Computed values

Q: What does LDA give for rhombohedral VCo2Si3 in R3m (remark: doubtful: it includes the strain energy of another functional's geometry)?
A: The energy of formation is -0.49 eV per atom.

Q: What does PBEsol give for monoclinic Ir2Rh3 in P2_1/m (remark: without LO-TO splitting)?
A: The top optical phonon is 230 cm⁻¹.

Task: estimate the r2SCAN+D4 result for a (001) slab of tetragonal Fr5HF4 in I4/m (6.1 Å thin film).
Answer: ionization potential 3.31 eV

Q: What does r2SCAN+rVV10 give for sulfur on the fluorine site (2-fold site) in monoclinic YCoF5 in C2/c (substitution level 1/20) (remark: doubtful: it includes the strain energy of another functional's geometry)?
A: The substitution energy is 4.73 eV.

Q: What does MGGAC give for a neutral vacant hafnium site in rhombohedral ordered Hf0.5Ti0.5N in R-3m (28 atoms/cell)?
A: The density of states within about 0.4 eV of the Fermi level is 0.281 states/eV per atom.

Q: What does vdW-DF give for a neutral Ge vacancy (site 1 of 2) in ZrTiGe4O12 in C2 (36-atom cell, from the pure elements) (remark: doubtful: it includes the strain energy of another functional's geometry)?
A: The defect formation energy is 8.24 eV.

Q: What does N12 give for monoclinic AgCuIn2TeS3 in Cm?
A: The volume is 24.3 Å³ per atom.

Q: What does PBEsol give for a (001) slab of monoclinic Bi3Te2Se2 in C2/m (14.8 Å thin film)?
A: The surface energy is 0.20 J/m².

Task: estimate the BEEF-vdW result for Pt4Pd4Bi in I4/mmm.
Answer: density of states within about 0.2 eV of the Fermi level 1.009 states/eV per atom

Q: What does vdW-DF-cx give for SrCaIr2Si2 in P4mm?
A: The density of states within about 0.4 eV of the Fermi level is 0.472 states/eV per atom.

Task: estimate the PBEsol result for a (10-11) slab of trigonal MgBe2N2 in P-3m1 (11.4 Å thin film).
Answer: surface energy 1.24 J/m²

Task: estimate the rev-vdW-DF2 result for F substituting for N (site 2 of 2) in Ta5CN4 in P-6m2 (1 in 16).
Answer: density of states within about 0.4 eV of the Fermi level 0.239 states/eV per atom

Task: estimate the HSE06 result for a neutral H interstitial in YSc3In2N6 in P-3m1 (36-atom cell, from the pure elements) (remark: doubtful: it includes the strain energy of another functional's geometry).
Answer: defect formation energy 1.55 eV

Q: What does PBEsol give for a (110) slab of tetragonal HfTiNbSn in P4mm (7.4 Å thin film)?
A: The surface energy is 1.69 J/m².

Q: What does r2SCAN give for the (11-20) surface of Ba3Ca in P-6m2 (8.4 Å film)?
A: The mean distance to the nearest neighbour is 4.194 Å, the distance between the film's outermost nuclei is 7.379 Å and the shortest distance between two atoms is 3.970 Å.

Q: What does HISS give for the (100) surface of Ni3Ge in I4/mmm (9.0 Å film)?
A: The calculated band gap is 0.00 eV.